Q: What does Boltzmann equation in the hybrid HSE06 give for Ba3Nb4O12 [Im-3m] (remark: without scattering by electrons; metallic, and in good metals electrons carry most of the heat; the lattice part leaves out scattering by electrons, so may be too high)?
A: The Wiedemann–Franz estimate of the electron thermal conductivity in r2SCAN at 300 K is 39.00 W/m·K, the κph anisotropy ratio (max/min, 300 K, HSE06-BTE) is 1.00, the lattice thermal conductivity along the least conductive direction at 300 K (BTE, HSE06) is 8.93 W/m·K and the average κL at 300 K (HSE06, BTE) is 8.93 W/m·K.

Task: estimate the Boltzmann equation in r2SCAN+rVV10 result for BiIn3Te2 [I4/mmm] (remark: without scattering by electrons; metallic, and in good metals electrons carry most of the heat; the lattice part leaves out scattering by electrons, so may be too high).
Answer: Wiedemann–Franz estimate of the electron thermal conductivity in r2SCAN at 300 K 30.00 W/m·K, ratio of maximum to minimum directional lattice thermal conductivity at 300 K from the Boltzmann transport equation with the r2SCAN functional 2.57, lattice thermal conductivity along the least conductive direction at 300 K (BTE, r2SCAN) 1.10 W/m·K, average lattice thermal conductivity at 300 K from the Boltzmann transport equation with r2SCAN 2.24 W/m·K and mean phonon thermal conductivity κph at 300 K and 20 nm grain size calculated using r2SCAN with van der Waals corrections 1.44 W/m·K

Task: estimate the r²SCAN result for Sn5Te6 [R-3m] (remark: metallic, and in good metals electrons carry most of the heat).
Answer: electronic thermal conductivity κe at 300 K estimated using the Wiedemann-Franz law 6.70 W/m·K, Debye velocity vD 1.41 km/s, longitudinal sound velocity along the fastest direction 3.01 km/s, speed of the slowest acoustic mode in its slowest direction 1.01 km/s, polycrystalline acoustic impedance 16.4 MRayl and Cahill's glass limit of the phonon thermal conductivity at 300 K 0.28 W/m·K

Task: estimate the HSE06 result for CuGeAsTe [R3m] (remark: without scattering by electrons; metallic, and in good metals electrons carry most of the heat; the lattice part leaves out scattering by electrons, so may be too high).
Answer: Wiedemann–Franz estimate of the electron thermal conductivity in r2SCAN at 300 K 15.00 W/m·K, lattice thermal conductivity κa at 300 K (Boltzmann transport, HSE06 hybrid functional) 12.80 W/m·K, phononic thermal conductivity κph parallel to the crystallographic b axis at 300 K from the BTE at the HSE06 level 12.80 W/m·K, lattice thermal cond. κ_latt ∥ c (T = 300 K, HSE06, Boltzmann eq.) 10.53 W/m·K, mean phonon thermal conductivity κph at 300 K for isotopically pure material (Boltzmann transport, HSE06) 12.38 W/m·K and κph at 300 K along the most thermally conductive direction, from the BTE at the HSE06 level 12.80 W/m·K

Task: estimate the Boltzmann equation in r2SCAN result for Hf2AlN MAX phase (remark: without scattering by electrons; metallic, and in good metals electrons carry most of the heat; the lattice part leaves out scattering by electrons, so may be too high).
Answer: Wiedemann–Franz estimate of the electron thermal conductivity in r2SCAN at 300 K 40.00 W/m·K, ratio of maximum to minimum directional lattice thermal conductivity at 300 K from the Boltzmann transport equation with the r2SCAN functional 1.73, lattice thermal conductivity along the least conductive direction at 300 K (BTE, r2SCAN) 16.22 W/m·K and isotropic average of the lattice thermal conductivity at 300 K at the r2SCAN level 24.1 W/m·K

Q: What does HSE06 give for NiAs-type AlP (remark: without scattering by electrons; metallic, and in good metals electrons carry most of the heat; the lattice part leaves out scattering by electrons, so may be too high)?
A: The Wiedemann–Franz estimate of the electron thermal conductivity in r2SCAN at 300 K is 21.00 W/m·K, the lattice thermal conductivity κa at 300 K (Boltzmann transport, HSE06 hybrid functional) is 6.80 W/m·K, the phononic thermal conductivity κph parallel to the crystallographic b axis at 300 K from the BTE at the HSE06 level is 6.80 W/m·K, the lattice thermal cond. κ_latt ∥ c (T = 300 K, HSE06, Boltzmann eq.) is 9.37 W/m·K, the mean phonon thermal conductivity κph at 300 K for isotopically pure material (Boltzmann transport, HSE06) is 7.65 W/m·K and the κph at 300 K along the most thermally conductive direction, from the BTE at the HSE06 level is 9.37 W/m·K.
Measurements on AlP (F-43m) find a thermal conductivity of 0.9 W/(cm K), or 90 W/(m K) (300 K). Measurements on AlP (sphalerite, F-43m) find a thermal conductivity of 92 W/(m K) (300 K).

Task: estimate the r2SCAN+rVV10 result for ScTe2 [Immm] (remark: without scattering by electrons; metallic, and in good metals electrons carry most of the heat; the lattice part leaves out scattering by electrons, so may be too high).
Answer: Wiedemann–Franz estimate of the electron thermal conductivity in r2SCAN at 300 K 18.00 W/m·K, r2SCAN-BTE κl ∥ a at 300 K 3.19 W/m·K, κ_lat,b (300 K, BTE, r2SCAN) 2.51 W/m·K, r2SCAN BTE lattice thermal conductivity along c at 300 K 2.54 W/m·K, Tr(κL)/3 of the isotopically pure material at 300 K (BTE, r2SCAN functional) 2.78 W/m·K and max. principal κL (300 K, BTE, r2SCAN) 3.19 W/m·K

Task: estimate the r2SCAN+rVV10 result for 1T-ZrTe2 [P-3m1] (remark: without scattering by electrons; metallic, and in good metals electrons carry most of the heat; the lattice part leaves out scattering by electrons, so may be too high).
Answer: PBEsol+SOC carrier thermal conductivity LσT at 300 K 13.00 W/m·K, r2SCAN-BTE κl ∥ a at 300 K 8.89 W/m·K, κ_lat,b (300 K, BTE, r2SCAN) 8.89 W/m·K, r2SCAN BTE lattice thermal conductivity along c at 300 K 1.58 W/m·K, Tr(κL)/3 of the isotopically pure material at 300 K (BTE, r2SCAN functional) 6.56 W/m·K and max. principal κL (300 K, BTE, r2SCAN) 8.89 W/m·K

Q: What does Boltzmann equation in the hybrid HSE06 give for Sc3GeN2 [P6_3/mmc] (remark: without scattering by electrons; metallic, and in good metals electrons carry most of the heat; the lattice part leaves out scattering by electrons, so may be too high)?
A: The Wiedemann–Franz estimate of the electron thermal conductivity in r2SCAN at 300 K is 22.00 W/m·K, the κph anisotropy ratio (max/min, 300 K, HSE06-BTE) is 1.37, the lattice thermal conductivity along the least conductive direction at 300 K (BTE, HSE06) is 6.89 W/m·K and the HSE06 lattice thermal conductivity κ_lat at 300 K, averaged over x, y and z is 8.57 W/m·K.

Task: estimate the HSE06 result for Sc3AgS [Pnma] (remark: without scattering by electrons; metallic, and in good metals electrons carry most of the heat; the lattice part leaves out scattering by electrons, so may be too high).
Answer: Wiedemann–Franz estimate of the electron thermal conductivity in r2SCAN at 300 K 7.60 W/m·K, lattice thermal conductivity κa at 300 K (Boltzmann transport, HSE06 hybrid functional) 2.79 W/m·K, phononic thermal conductivity κph parallel to the crystallographic b axis at 300 K from the BTE at the HSE06 level 4.21 W/m·K, lattice thermal cond. κ_latt ∥ c (T = 300 K, HSE06, Boltzmann eq.) 2.19 W/m·K, mean phonon thermal conductivity κph at 300 K for isotopically pure material (Boltzmann transport, HSE06) 3.08 W/m·K and κph at 300 K along the most thermally conductive direction, from the BTE at the HSE06 level 4.21 W/m·K

Q: What does r²SCAN give for CuPdS2 [Pmna] (remark: without scattering by electrons; metallic, and in good metals electrons carry most of the heat; the lattice part leaves out scattering by electrons, so may be too high)?
A: The electronic thermal conductivity κe at 300 K estimated using the Wiedemann-Franz law is 24.00 W/m·K, the r2SCAN-BTE κl ∥ a at 300 K is 15.62 W/m·K, the κ_lat,b (300 K, BTE, r2SCAN) is 17.73 W/m·K, the r2SCAN BTE lattice thermal conductivity along c at 300 K is 21.73 W/m·K, the Tr(κL)/3 of the isotopically pure material at 300 K (BTE, r2SCAN functional) is 18.88 W/m·K and the max. principal κL (300 K, BTE, r2SCAN) is 21.73 W/m·K.

Task: estimate the Boltzmann equation in r2SCAN result for Sc2SiS [Cmcm] (remark: without scattering by electrons; metallic, and in good metals electrons carry most of the heat; the lattice part leaves out scattering by electrons, so may be too high).
Answer: Wiedemann–Franz estimate of the electron thermal conductivity in r2SCAN at 300 K 19.00 W/m·K, ratio of maximum to minimum directional lattice thermal conductivity at 300 K from the Boltzmann transport equation with the r2SCAN functional 2.05, lattice thermal conductivity along the least conductive direction at 300 K (BTE, r2SCAN) 9.89 W/m·K, average lattice thermal conductivity at 300 K from the Boltzmann transport equation with r2SCAN 16.38 W/m·K and direction-averaged κL (r2SCAN, 300 K, 20 nm grains) 6.05 W/m·K

Task: estimate the Boltzmann equation in the hybrid HSE06 result for Y3InN2 [P6_3/mmc] (remark: without scattering by electrons; metallic, and in good metals electrons carry most of the heat; the lattice part leaves out scattering by electrons, so may be too high).
Answer: Wiedemann–Franz estimate of the electron thermal conductivity in PBEsol at 300 K 27.00 W/m·K, κph anisotropy ratio (max/min, 300 K, HSE06-BTE) 1.96, lattice thermal conductivity along the least conductive direction at 300 K (BTE, HSE06) 3.89 W/m·K and HSE06 lattice thermal conductivity κ_lat at 300 K, averaged over x, y and z 6.39 W/m·K

Q: What does Boltzmann equation in r2SCAN give for ZrTe4 [P4/mcc] (remark: without scattering by electrons; metallic, and in good metals electrons carry most of the heat; the lattice part leaves out scattering by electrons, so may be too high)?
A: The Wiedemann–Franz estimate of the electron thermal conductivity in r2SCAN at 300 K is 8.10 W/m·K, the ratio of maximum to minimum directional lattice thermal conductivity at 300 K from the Boltzmann transport equation with the r2SCAN functional is 1.62, the lattice thermal conductivity along the least conductive direction at 300 K (BTE, r2SCAN) is 3.28 W/m·K and the isotropic average of the lattice thermal conductivity at 300 K at the r2SCAN level is 4 W/m·K.

Q: What does Boltzmann equation in r2SCAN give for Sc2GeTe [R-3m] (remark: without scattering by electrons; metallic, and in good metals electrons carry most of the heat; the lattice part leaves out scattering by electrons, so may be too high)?
A: The Wiedemann–Franz estimate of the electron thermal conductivity in PBEsol at 300 K is 37.00 W/m·K, the ratio of maximum to minimum directional lattice thermal conductivity at 300 K from the Boltzmann transport equation with the r2SCAN functional is 1.01, the lattice thermal conductivity along the least conductive direction at 300 K (BTE, r2SCAN) is 8.98 W/m·K and the isotropic average of the lattice thermal conductivity at 300 K at the r2SCAN level is 9.05 W/m·K.

Q: What does Boltzmann equation in r2SCAN give for La3GdO [Pm-3m] (remark: without scattering by electrons or spins; metallic, and in good metals electrons carry most of the heat; the lattice part leaves out scattering by electrons, so may be too high)?
A: The Wiedemann–Franz estimate of the electron thermal conductivity in PBEsol at 300 K is 16.00 W/m·K, the ratio of maximum to minimum directional lattice thermal conductivity at 300 K from the Boltzmann transport equation with the r2SCAN functional is 1.00, the lowest directional κL at 300 K (r2SCAN) is 7.17 W/m·K and the average lattice thermal conductivity at 300 K from the Boltzmann transport equation with r2SCAN is 7.17 W/m·K.

Q: What does r²SCAN give for Zr3Cu4Si4 [Immm] (remark: metallic, and in good metals electrons carry most of the heat)?
A: The electronic thermal conductivity κe at 300 K estimated using the Wiedemann-Franz law is 16.00 W/m·K, the Debye velocity vD is 4.17 km/s, the longitudinal sound velocity along the fastest direction is 7.03 km/s, the speed of the slowest acoustic mode in its slowest direction is 3.31 km/s, the polycrystalline acoustic impedance is 42.7 MRayl and the Cahill's glass limit of the phonon thermal conductivity at 300 K is 1.09 W/m·K.

Q: What does Boltzmann equation in r2SCAN give for Nb3N2 [R-3c] (remark: without scattering by electrons; metallic, and in good metals electrons carry most of the heat; the lattice part leaves out scattering by electrons, so may be too high)?
A: The Wiedemann–Franz estimate of the electron thermal conductivity in r2SCAN at 300 K is 16.00 W/m·K, the ratio of maximum to minimum directional lattice thermal conductivity at 300 K from the Boltzmann transport equation with the r2SCAN functional is 1.01, the lattice thermal conductivity along the least conductive direction at 300 K (BTE, r2SCAN) is 57.36 W/m·K and the average lattice thermal conductivity at 300 K from the Boltzmann transport equation with r2SCAN is 57.69 W/m·K.

Q: What does Boltzmann equation in r2SCAN+rVV10 give for BiCu3Se4 [I-42m] (remark: without scattering by electrons; metallic, and in good metals electrons carry most of the heat; the lattice part leaves out scattering by electrons, so may be too high)?
A: The Wiedemann–Franz estimate of the electron thermal conductivity in r2SCAN at 300 K is 11.00 W/m·K, the ratio of maximum to minimum directional lattice thermal conductivity at 300 K from the Boltzmann transport equation with the r2SCAN functional is 1.43, the lattice thermal conductivity along the least conductive direction at 300 K (BTE, r2SCAN) is 1.69 W/m·K and the mean phonon thermal conductivity κph at 300 K calculated using r2SCAN with van der Waals corrections is 2.2 W/m·K.